- intermetallic Pt$_2$AuZn$_6$ (010) surface (C2/m), 3.8 Å film: HSE12s workfunction 3.96 eV
- intermetallic Ru$_2$PtNi (11-20) surface (R3m), 8.0 Å film: r2SCAN workfunction 4.72 eV
- scandium nickel aluminum silicide (Sc$_2$NiAl$_4$Si$_2$), (001) thin film, about 9 Å thick (on the ordered crystal's own axes), with Hf for the outermost Sc: HSE06 workfunction 3.45 eV
- intermetallic TiTaSn, (001) thin film, about 7 Å thick, with Al for the outermost Sn: vdW-DF2 workfunction 4.65 eV
- SbSe$_2$ (P-3m1), 2D sheet, 5 layers: vdW-DF2 workfunction 6.06 eV
- barium palladium silicide (BaPdSi$_3$) (I4mm), (100) face, 8.7 Å film: AM05 workfunction 3.21 eV
- intermetallic Rh$_2$In$_2$Sn (100) surface (P4/mbm), 10.6 Å film: r2SCAN workfunction 4.46 eV
- lanthanum nickel silicide (La$_3$Ni$_4$Si$_2$) (C2/m), (010) face, 4.0 Å film: HSE06 workfunction 2.74 eV
- intermetallic ScHfAu$_4$ (010) surface (C2/m), 3.5 Å film: r²SCAN+SOC workfunction 4.30 eV
- V2CuGa (P21/m), (010) surface, 4.7 Å film: r2SCAN workfunction 4.02 eV
- TiAuCuIn (F-43m), (110) surface, 9.0 Å film: PBEsol workfunction 4.63 eV
- SmNi2B2C (I4/mmm), (100) surface, thickness t = 5.4 Å: HSE06 workfunction 3.61 eV
- intermetallic La$_6$ZnIn$_5$ (100) surface (Cmmm), 8.2 Å film: HSE06 workfunction 3.46 eV
- Mo$_2$GeSi$_3$ (110) surface (P4mm), 9.1 Å film: mBEEF workfunction 4.30 eV
- indium gallium phosphide (In$_3$Ga$_2$P$_5$) (C2), (100) face, 4.5 Å film: PBEsol (remark: doubtful) workfunction 4.35 eV
- intermetallic PtPd$_2$Ag$_6$ (100) surface (C2/m), 8.4 Å film: r2SCAN workfunction 4.30 eV
- zirconium platinum silicide (ZrPtSi) (P6$_3$mc), (10-10) face, 14.6 Å film: HSE12s workfunction 4.95 eV
- tantalum molybdenum nitride (Ta$_2$MoN$_3$) (P-62m), (10-11) face, 9.7 Å film: HSEsol workfunction 4.11 eV
- AuGa, (10-10) film, about 10 Å thick: BEEF-vdW workfunction 4.40 eV
- intermetallic Ta$_3$W$_4$Mo (110) surface (P4/mmm), 11.3 Å film: HSE06 workfunction 4.86 eV
- intermetallic Ba$_2$AuCu, (11-20) thin film, about 9 Å thick, with Hg for the outermost Au: N12-SX workfunction 2.43 eV
- intermetallic Cr$_3$Co, (001) thin film, about 8 Å thick ({110} on the underlying cubic axes): PBEsol (remark: doubtful) workfunction 4.99 eV
- intermetallic CaPd$_4$Ga$_2$Al (10-10) surface (R-3m), 3.7 Å film: HSEsol workfunction 3.46 eV
- intermetallic Ti$_2$Pd$_2$In (100) surface (P4/mbm), 7.4 Å film: SOGGA workfunction 3.98 eV
- ScCoP (Pnma), (010) surface, 5.6 Å film: r²SCAN+rVV10 workfunction 3.90 eV
- W6Mo (Fmmm), (001) surface, 15.6 Å film: HSE06 (remark: doubtful) workfunction 4.95 eV
- tantalum nickel germanide (TaNiGe) (Pnma), (010) face, 7.5 Å film: LDA workfunction 4.67 eV
- Zr2InAl (P4/mmm), (110) surface, 8.6 Å film: LDA workfunction 4.07 eV
- PdNiP (P4/nmm), (100) surface, 10.7 Å film: r2SCAN workfunction 5.19 eV
- Sc$_5$CN$_4$ (001) surface (I4/m), 9.0 Å film: HSE06 workfunction 4.40 eV
- MgMnP (P4/nmm), (100) surface, 9.3 Å film: HSE06 workfunction 4.19 eV
- intermetallic Sc$_2$ZnAl$_3$ (10-10) surface (P6$_3$/mmc), 13.8 Å film: SG4 workfunction 3.58 eV